Calculated properties

DFT (r2SCAN) gives O-deficient site (V_O) with 2 Cl added, close to the a-SiO2/a-InGaZnO4 interface (0.8 angstroms inside the InGaZnO4 (amorphous) from interface 1) (remark: one site in one model; a lower structure may be missing; includes a wider rearrangement of the stack; not checked against measurements) an energy of reaction for passivation, atoms referenced to Cl2 molecules, Fermi energy at midgap of a-InGaZnO4 (negative = exothermic) of -0.76 eV and a ΔE_rxn for passivation from 2 HCl releasing H2 (exothermic negative), at mid-gap EF of amorphous InGaZnO4 of 1.18 eV.

HISS predicts that near-interfacial V_O defect with one Cl atom added, a-Al2O3 on a-In3GaZn2O8 (0.4 angstroms inside the Al2O3 (amorphous) from interface 1) (remark: one site in one model; a lower structure may be missing; not checked against measurements) has an energy of reaction for passivation, atoms referenced to Cl2 molecules, Fermi energy at midgap of a-In3GaZn2O8 (negative = exothermic) of 0.13 eV and a reaction energy of passivation by HCl with release of 1/2 H2, Fermi level at midgap of amorphous In3GaZn2O8 (negative = exothermic) of 1.15 eV.

HISS predicts that near-interfacial V_O defect with one Cl atom added, a-HfO2 on a-In2O3 (5.4 angstroms inside the HfO2 (amorphous) from interface 1) (remark: one site in one model; a nearby site is lower; a lower state of another sort isn't counted; a lower structure may be missing; not checked against measurements) has an energy of reaction for passivation, atoms referenced to Cl2 molecules, Fermi energy at midgap of a-In2O3 (negative = exothermic) of -1.03 eV and a reaction energy of passivation by HCl with release of 1/2 H2, Fermi level at midgap of amorphous In2O3 (negative = exothermic) of -0.01 eV.

hybrid DFT (HSE06) predicts that an O vacancy with added Cl near the interface of orthorhombic Hf0.5Zr0.5O2(100) on amorphous SiO2 (at a depth of 0.3 Å in orthorhombic Hf0.5Zr0.5O2, measured from interface 1) (remark: one site in one model; includes a wider rearrangement of the stack; not checked against measurements) has a passivation reaction energy (negative if exothermic) exchanging atoms with Cl2 molecules (Fermi level at mid-gap of orthorhombic Hf0.5Zr0.5O2) of -0.69 eV and a passivation reaction energy (negative if exothermic) from HCl, releasing 1/2 H2 (Fermi level at mid-gap of orthorhombic Hf0.5Zr0.5O2) of 0.29 eV.

hybrid DFT (HSE06) gives an In dangling bond (backed by two As and one O) with added Cl near the interface of HfO2 on In-terminated InAs(001) (d = 0.2 Å into InAs, measured from interface 1 (HfO2 on the upper, cation-terminated (001) face of InAs)) (remark: one site in one model; the site was built around H, so may be tight; a lower structure may be missing; the passivant also bonds to other atoms; not checked against measurements) a passivation reaction energy Er (products minus reactants) using Cl2 molecules as the reference, with the Fermi level halfway between the InAs band edges of -1.12 eV and a passivation reaction energy (negative if exothermic) from HCl, releasing 1/2 H2 (Fermi level at mid-gap of InAs) of -0.14 eV.

HISS predicts that a Si dangling bond (backed by three O) with added Cl near the interface of nitrided SiO2 on Si(001) (5.9 angstroms inside the SiO2 (amorphous) from interface 1) (remark: one site in one model; the site was built around H, so may be tight; a lower structure may be missing; not checked against measurements) has a passivation energy E_pass vs. molecular Cl2 (EF = Ev + Eg/2 of Si, exothermic if negative) of -2.55 eV and a reaction energy ΔE of defect + HCl → passivated defect + 1/2 H2 (Fermi level at Si midgap, negative when exothermic) of -1.53 eV.

HISS gives a C dangling bond (backed by three C, a C on a Si site of the top layer) with added Cl near the interface of SiO2 on the polar faces of 4H-SiC (model 4) (1.1 Å from the SiO2/4H-SiC(0001) Si-face interface (interface 1), on the 4H-SiC side) (remark: one site in one model; the site was built around H, so may be tight; a lower structure may be missing; not checked against measurements) a reaction energy ΔE for passivation with Cl2 molecules as the atom reservoir (ΔE < 0 if exothermic, EF at midgap in 4H-SiC) of -1.21 eV and a passivation reaction energy (negative if exothermic) from HCl, releasing 1/2 H2 (Fermi level at mid-gap of 4H-SiC) of -0.20 eV.